{"formula": "AlF3", "case": "struck F lattice atom, α-AlF3 structure, struck atom bonded to 2 Al, 176-atom cell, T = 0 K, recoil about 3° from the reverse of one bond vector, 29° off the nearest bond vector, 57° to the c axis, passing 0.8 Å from the F atom 5.0 Å ahead", "xc": "r2SCAN molecular dynamics", "remark": "not checked against measurements; from the kinematics of one head-on collision with a free atom", "E_min of H ions to transfer Ed (any surviving defect) [eV]": 195, "E_min of He ions to transfer Ed (any surviving defect) [eV]": 65.0, "E_min of B ions to transfer Ed (any surviving defect) [eV]": 40.5, "E_min of F ions to transfer Ed (any surviving defect) [eV]": 37.4, "E_min of Ar ions to transfer Ed (any surviving defect) [eV]": 42.8, "E_min of As ions to transfer Ed (any surviving defect) [eV]": 57.9}
{"formula": "GaP", "sg": "No. 216", "case": "struck Ga lattice atom, [-1 1 0.2] knock-on in a 144-atom cell at 0 K, 4-fold coordinated by P, launched 43° from the vector to a bonded neighbour, initial line of flight passing 0.5 Å from the Ga atom 3.8 Å ahead", "xc": "r2SCAN molecular dynamics", "remark": "not checked against measurements; from the kinematics of one head-on collision with a free atom", "E_min of H ions to transfer Ed (any surviving defect) [eV]": 222, "E_min of He ions to transfer Ed (any surviving defect) [eV]": 60.9, "E_min of B ions to transfer Ed (any surviving defect) [eV]": 26.9, "E_min of F ions to transfer Ed (any surviving defect) [eV]": 18.6, "E_min of Ar ions to transfer Ed (any surviving defect) [eV]": 13.5, "E_min of As ions to transfer Ed (any surviving defect) [eV]": 12.5}
{"formula": "Si2N2O", "case": "recoiling Si atom, sinoite structure, axes c < b < a, bonded to 3 N and 1 O, 200-atom cell at 0 K, kicked about 3° off [010], 31° from pointing at a bonded neighbour, on a line that passes 0.9 Å from the N atom 1.5 Å ahead", "xc": "r2SCAN molecular dynamics", "remark": "this method missed its lab check in oxides; from the kinematics of one head-on collision with a free atom", "E_min of H ions to transfer Ed (any surviving defect) [eV]": 367, "E_min of He ions to transfer Ed (any surviving defect) [eV]": 112, "E_min of B ions to transfer Ed (any surviving defect) [eV]": 61.2, "E_min of F ions to transfer Ed (any surviving defect) [eV]": 51.0, "E_min of Ar ions to transfer Ed (any surviving defect) [eV]": 50.6, "E_min of As ions to transfer Ed (any surviving defect) [eV]": 61.9}